| Compound | Symmetry | Case | Method | Remark | Result |
|---|---|---|---|---|---|
| Ga2AsBi | P-4m2, #115 | - | HSE06+D3(BJ) | - | theoretical band gap 0.00 eV |
| Ba2La2MnO6 | I4/mmm, #139 | [110] axis strained uniaxially by -0.5% | PW91 | doubtful | average DOS within approximately ±0.4 eV of the Fermi level 0.193 states/eV per atom; spin polarisation near the Fermi level -27.42 % |